{"compound": "amorphous Si3N4 with 4.3×10¹⁴ cm⁻² NH2 and 4.3×10¹⁴ cm⁻² NH", "system": "reaction Ru(tmm)(CO)3 → Ru(tmm)(CO)2* + CO (Ru(tmm)(CO)3 = tricarbonyl(trimethylenemethane)ruthenium) at a full inhibitor layer of acetic acid (bound by AcOH + NH2* → C2H3O2* + NH3; 4.3 per nm²), less one molecule per cell,, surface cell area 1.16 nm²", "method": "ωB97M-V//r²SCAN+rVV10", "remark": "not checked against measurements; its edge-sharing tetrahedra may be unusually reactive; one patch of a glass that a learned potential made; the slab has a lower form", "ETS relative to the separated reactants [eV]": 0.83, "activation barrier relative to the adsorbed state [eV]": 1.56, "ΔE‡ shift of the TS level by the inhibitor (inhibited − uninhibited, best site on each) [eV]": -0.02, "ΔEr for forming the adsorbed products from the non-interacting reactants [eV]": 0.21, "reaction energy including product desorption, relative to the separated reactants [eV]": 0.39}